First-principles data

ZnBiI (Cmcm) was studied in LDA (remark: without LO-TO splitting), where its top zone-centre optical mode equals 199 cm-1.
Within PBEsol, Hf$_2$SnSb$_3$ (P-4m2) (remark: without LO-TO splitting) is found to have a top zone-centre optical mode of 204 cm-1.
Within HSE06, titanium(III) phosphide (Fm-3m) (remark: without LO-TO splitting) is found to have a top zone-centre optical mode of 357 cm-1.
RbCsSc2Te4 (P-6m2) was studied in PET-MAD-S 1.6 (machine-learned potential) (remark: without LO-TO splitting), where its top zone-centre optical mode equals 254 cm-1.
Within SevenNet-l3i5 (machine-learned potential), Ba$_2$MoZnN (P4/mmm) (remark: without LO-TO splitting) is found to have a top zone-centre optical mode of 251 cm-1.
Within HSE06, In3GaNAs3 (Amm2) (remark: without LO-TO splitting) is found to have a top zone-centre optical mode of 454 cm-1.
In$_3$AlNP$_3$ (Cm) (+5.4% shear strain between [001] and [010]) was studied in r2SCAN (remark: without LO-TO splitting), where its top zone-centre optical mode equals 498 cm-1.
Within r2SCAN, GaAl$_3$P$_2$Bi$_2$ (R3m) (+1.5% biaxial strain in the (0001) plane) (remark: without LO-TO splitting) is found to have a top zone-centre optical mode of 425 cm-1.
Within PBEsol, Zr$_2$CuAl$_2$ (P4/mbm) (remark: without LO-TO splitting) is found to have a top zone-centre optical mode of 392 cm-1.
Within HSE06, Ag2HgGeS4 (I-42m) (-3% biaxial strain in the (001) plane) (remark: without LO-TO splitting) is found to have a top zone-centre optical mode of 398 cm-1.
Within PET-OMAD-S (machine-learned potential), CdHgZn2S4 (I-4) (on the lattice of CdHgZn2Se4) (remark: without LO-TO splitting) is found to have a top zone-centre optical mode of 250 cm-1.
Within PBEsol, Rb$_2$ZnO$_2$ (I4/mmm) (remark: without LO-TO splitting) is found to have a top zone-centre optical mode of 763 cm-1.